Calculated properties

Zn3AuHf (Pnma); r²SCAN; hafnium 5d occupation number per atom: 3.5; E_F-referenced center of mass of the occupied Hf 5d partial DOS: -1.97 eV; gold 5d occupation number per atom: 9.7; E_F-referenced center of mass of the occupied Au 5d partial DOS: -5.26 eV; zinc 3d occupation number per atom: 10; E_F-referenced center of mass of the occupied Zn 3d partial DOS: -7.55 eV
Ni2LaGe (Pmma); r²SCAN; lanthanum 5d occupation number per atom: 2.2; E_F-referenced center of mass of the occupied La 5d partial DOS: -2.68 eV; lanthanum 4f occupation number per atom: 0.2; E_F-referenced center of mass of the occupied La 4f partial DOS: -1.73 eV; nickel 3d occupation number per atom: 8.8; E_F-referenced center of mass of the occupied Ni 3d partial DOS: -2.02 eV
C8H10K2O10 (P21/c); r2SCAN+rVV10; oxygen 2p occupation number per atom: 4.8; VBM-referenced center of mass of the occupied O 2p partial DOS: -3.03 eV
UOSe (P4/nmm); r²SCAN; selenium 4p occupation number per atom: 4.4; E_F-referenced center of mass of the occupied Se 4p partial DOS: -2.27 eV
Sc2AsSe (P63/mmc); r²SCAN; scandium 3d occupation number per atom: 1.9; E_F-referenced center of mass of the occupied Sc 3d partial DOS: -3.05 eV; arsenic 4s occupation number per atom: 1.6; E_F-referenced center of mass of the occupied As 4s partial DOS: -11.58 eV; arsenic 4p occupation number per atom: 4.1; E_F-referenced center of mass of the occupied As 4p partial DOS: -3.43 eV
KCOF3 (P21/c); r²SCAN; potassium 3p occupation number per atom: 6.0; VBM-referenced center of mass of the occupied K 3p partial DOS: -10.19 eV; carbon 2p occupation number per atom: 1.3; VBM-referenced center of mass of the occupied C 2p partial DOS: -6.63 eV; oxygen 2p occupation number per atom: 4.8; VBM-referenced center of mass of the occupied O 2p partial DOS: -1.33 eV
Re3Cs3S4I4 (Fm-3m); r2SCAN+rVV10; cesium 5p occupation number per atom: 6.0; VBM-referenced center of mass of the occupied Cs 5p partial DOS: -7.43 eV; rhenium 5d occupation number per atom: 5.5; VBM-referenced center of mass of the occupied Re 5d partial DOS: -2.92 eV; sulfur 3p occupation number per atom: 4.5; VBM-referenced center of mass of the occupied S 3p partial DOS: -3.01 eV
Nd3Si2O8Cl (Pnma); r²SCAN; chlorine 3p occupation number per atom: 5.4; VBM-referenced center of mass of the occupied Cl 3p partial DOS: -2.41 eV
Ta4CuP (P4/mcc); r²SCAN; tantalum 5d occupation number per atom: 4.1; E_F-referenced center of mass of the occupied Ta 5d partial DOS: -2.34 eV; copper 3d occupation number per atom: 9.5; E_F-referenced center of mass of the occupied Cu 3d partial DOS: -3.90 eV; phosphorus 3p occupation number per atom: 3.5; E_F-referenced center of mass of the occupied P 3p partial DOS: -5.72 eV
Os2FeK3O9 (P-3m1); r2SCAN+U; potassium 3p occupation number per atom: 5.9; E_F-referenced center of mass of the occupied K 3p partial DOS: -12.46 eV; iron 3d occupation number per atom: 5.7; E_F-referenced center of mass of the occupied Fe 3d partial DOS: -6.57 eV; osmium 5d occupation number per atom: 5.1; E_F-referenced center of mass of the occupied Os 5d partial DOS: -5.62 eV
K2PbSnS4 (Pmn21); r2SCAN+rVV10; potassium 3p occupation number per atom: 6.0; VBM-referenced center of mass of the occupied K 3p partial DOS: -12.77 eV; lead 6s occupation number per atom: 1.9; VBM-referenced center of mass of the occupied Pb 6s partial DOS: -6.73 eV; lead 6p occupation number per atom: 1.6; tin 5s occupation number per atom: 1.2
BiAgTl2Br6 (P21/c); r2SCAN+rVV10; thallium 6s occupation number per atom: 2.0; VBM-referenced center of mass of the occupied Tl 6s partial DOS: -3.81 eV; thallium 6p occupation number per atom: 0.8; silver 4d occupation number per atom: 9.9; VBM-referenced center of mass of the occupied Ag 4d partial DOS: -2.45 eV; bismuth 6s occupation number per atom: 2.0